DFT results

- clean (110) surface of tungsten, reaction SiMe2(C2H4CF3)(NMe2) → C7H15F3NSi* + H* (by C-H scission; SiMe2(C2H4CF3)(NMe2) = (dimethylamino)dimethyl(3,3,3-trifluoropropyl)silane), 1.13 nm² cell, gas at 10 Pa: transition-state theory on rev-vdW-DF2//r2SCAN+rVV10 (remark: this method missed its lab check on sticking probabilities) Arrhenius activation energy of the reaction from the adsorbed state (250 °C) 0.23 eV, log10 of the rate constant of the reaction from the adsorbed state in s⁻¹ (250 °C) 10.1, log10 of the reverse rate constant in s⁻¹ (250 °C) 1.3, log10 of the reaction probability per collision (250 °C) 0.0
- amorphous SiO2 with 4.1×10¹⁴ OH/cm², reaction O-H* + HfI4 → O-HfI3* + HI at a full inhibitor layer of bis(dimethylamino)dimethylsilane (bound by SiMe2(NMe2)2 + H* → SiC4H12N* + C2H7N; 2.1 per nm²), 1.45 nm² cell, gas at 10 Pa: transition-state theory on HSE06-D3(BJ)//r2SCAN+rVV10 (remark: not checked against measurements; one patch of a glass that a learned potential made; the slab has a lower form; with estimated vibrations) Arrhenius activation energy of the reaction from the adsorbed state (250 °C) 0.63 eV, log10 of the rate constant of the reaction from the adsorbed state in s⁻¹ (250 °C) 7.1, log10 of the reverse rate constant in s⁻¹ (250 °C) 10.7, log10 of the reaction probability per collision (250 °C) -2.3
- clean (111) surface of copper, reaction CoCp2 → Co(C5H5)* + C5H5* (CoCp2 = bis(cyclopentadienyl)cobalt) at a full inhibitor layer of butanethiol (bound by BuSH → C4H9S* + ½ H2; 6.1 per nm²), 1.48 nm² cell, gas at 10 Pa: transition-state theory on rev-vdW-DF2//r2SCAN+rVV10 (remark: not checked against measurements; a surface atom is drawn up, over an unknown barrier; from a constrained structure, not a true saddle; with estimated vibrations) Arrhenius activation energy of the reaction from the adsorbed state (250 °C) 3.22 eV, log10 of the rate constant of the reaction from the adsorbed state in s⁻¹ (250 °C) -18.3, log10 of the reaction probability per collision (250 °C) -32.8
- amorphous Al2O3 with 7.2×10¹⁴ OH/cm², reaction [C4H12NSi]* + Ru(tmm)(CO)3 → [C4H12NSi]Ru(tmm)(CO)2* + CO (Ru(tmm)(CO)3 = tricarbonyl(trimethylenemethane)ruthenium) at a full inhibitor layer of bis(dimethylamino)dimethylsilane (bound by SiMe2(NMe2)2 + H* → SiC4H12N* + C2H7N; 1.8 per nm²), 1.11 nm² cell, gas at 10 Pa: transition-state theory on optB88-vdW//r2SCAN+rVV10 (remark: not checked against measurements; an unconfirmed saddle; one patch of a glass that a learned potential made; the slab has a lower form; with estimated vibrations) Arrhenius activation energy of the reaction from the adsorbed state (250 °C) 1.94 eV, log10 of the rate constant of the reaction from the adsorbed state in s⁻¹ (250 °C) -6.8, log10 of the reverse rate constant in s⁻¹ (250 °C) 6.8, log10 of the reaction probability per collision (250 °C) -18.5
- a-Si3N4 with an areal density of 4.3 per nm² for NH2 and 4.3 per nm² for NH, reaction N-H* + MoCl5 → N-MoCl4* + HCl at a full inhibitor layer of acetylacetone (enol) (bound by Hacac + NH2* → C5H7O2* + NH3; 3.4 per nm²), less one molecule per cell,, 1.16 nm² cell, gas at 10 Pa: transition-state theory on HSE06-D3(BJ)//r2SCAN+rVV10 (remark: not checked against measurements; from a constrained structure, not a true saddle; its edge-sharing tetrahedra may be unusually reactive; one patch of a glass that a learned potential made; the slab has a lower form; the true top may be higher; with estimated vibrations) Arrhenius activation energy of the reaction from the adsorbed state (400 °C) 1.59 eV, log10 of the rate constant of the reaction from the adsorbed state in s⁻¹ (400 °C) 1.3, log10 of the reaction probability per collision (400 °C) -7.5
- clean (0001) surface of ruthenium, reaction MoCl5 → MoCl4* + Cl* at a full inhibitor layer of 3-hexyne (bound by hexyne → C6H9* + ½ H2; 3.2 per nm²), less one molecule per cell,, 1.57 nm² cell, gas at 10 Pa: transition-state theory on rev-vdW-DF2//r2SCAN+rVV10 (remark: not checked against measurements; an unconfirmed saddle; its electronic state is in doubt; with estimated vibrations) Arrhenius activation energy of the reaction from the adsorbed state (400 °C) 0.55 eV, log10 of the rate constant of the reaction from the adsorbed state in s⁻¹ (400 °C) 9.1, log10 of the reverse rate constant in s⁻¹ (400 °C) 0.1
- bare TiN(100), reaction RuO4 → RuO3* + O* at a full inhibitor layer of CF3COOH (bound by CF3COOH → C2O2F3* + ½ H2; 5.6 per nm²), 1.78 nm² cell, gas at 10 Pa: transition-state theory on rev-vdW-DF2//r2SCAN+rVV10 (remark: not checked against measurements; from a constrained structure, not a true saddle; its electronic state is in doubt; other bonds change too; the inhibitors move aside, over an unknown barrier; the top may be a constrained point on the way into the layer; with estimated vibrations) Arrhenius activation energy of the reaction from the adsorbed state (250 °C) 2.57 eV, log10 of the rate constant of the reaction from the adsorbed state in s⁻¹ (250 °C) -13.0, log10 of the forward rate per site in s⁻¹, ignoring the reverse reaction (250 °C) -23.5
- amorphous HfO2 with 6.7×10¹⁴ OH/cm², reaction O-H* + SiH4 → O-SiH3* + H2, 1.19 nm² cell, gas at 10 Pa: transition-state theory on rev-vdW-DF2//r2SCAN+rVV10 (remark: this method missed its lab check on sticking probabilities; one patch of a glass that a learned potential made) Arrhenius activation energy of the reaction from the adsorbed state (250 °C) 0.74 eV, log10 of the rate constant of the reaction from the adsorbed state in s⁻¹ (250 °C) 4.1, log10 of the reverse rate constant in s⁻¹ (250 °C) 0.5, log10 of the reaction probability per collision (250 °C) -8.1